Calculated properties

- triclinic Ag2AlGaSSe3 [No. 1]: mBJ electron band mass 0.22 m_0
- triclinic Ru2RhCo2Al5 [No. 1]: hybrid DFT (HSE06) density of states N(E) averaged over approximately E_F ± 0.4 eV 0.207 states/eV per atom
- (001)-oriented orthorhombic CsO4I surface [No. 62], 14.4-Å-thick slab: DFT (PBEsol) IP 7.31 eV
- Zn4SSe2Te [Amm2], neutral Zn vacancy (next to 2 S and 2 Se), 32-atom cell, from the pure elements: DFT (r2SCAN) formation energy 3.08 eV
- (11-20)-oriented hexagonal SrHOBr surface [No. 186], 4.1-Å-thick slab: DFT (PBEsol) E_vac − E_CBM 1.97 eV
- tetragonal Rb2NiCl5 [No. 107]: DFT (r2SCAN) incompressibility 15 GPa
- orthorhombic ScHfPt4Si2 [No. 38], neutral Hf antisite on the Pt site (HfPt) (site 2 of 2), 32-atom supercell: hybrid DFT (HSE06) density of states N(E) averaged over approximately E_F ± 0.4 eV 0.252 states/eV per atom
- orthorhombic TiIrGe [No. 62], neutral interstitial H (H_i), 24-atom supercell: DFT (PBEsol) density of states N(E) averaged over approximately E_F ± 0.4 eV 0.638 states/eV per atom
- triclinic AlPS3Se [No. 1], As-for-S substitution (AsS) (site 2 of 3), 1 out of 18: r²SCAN+D3(BJ)-ATM (remark: doubtful: it includes the strain energy of another functional's geometry) energy of substitution 2.06 eV
- monoclinic InAl7P6As2 [No. 8], neutral As antisite on the Al site (AsAl) (site 4 of 7), 32-atom host supercell, chemical potentials taken from the elemental phases: LAK (remark: doubtful: it includes the strain energy of another functional's geometry) formation energy 3.18 eV
- orthorhombic Hf2MoZn2 [No. 65]: PET-MAD-S 1.6 (machine-learned potential) isotropic shear modulus μ (Hill approximation) 44.55 GPa, Hill-averaged Young's modulus 119.0 GPa, ν_VRH 0.335, longitudinal sound velocity v_l (polycrystalline) 4.038 km s⁻¹, transverse acoustic velocity v_T in polycrystalline form 2.010 km s⁻¹, Debye temperature from elastic constants 258.2 K
- (110)-oriented orthorhombic Rb2CoO3 surface [No. 64], 7.8-Å-thick slab: hybrid DFT (HSE06) (remark: not the ground state; doubtful: the cells may be in different spin or electronic states, so their differences needn't come from the stated change) calculated bandgap 1.32 eV